Simulation summary

Formula; Symmetry; Theory; Mass per unit volume [g/cc]; Energy relative to competing phases [meV/atom]; Energy of cohesion [eV per atom]; experiment
CsLuO2 (cesium lutetium oxide); No. 11; r2SCAN; 6.86; 33; 5.51; CsLuO2 (phase not stated): density = 7.8 g/cm³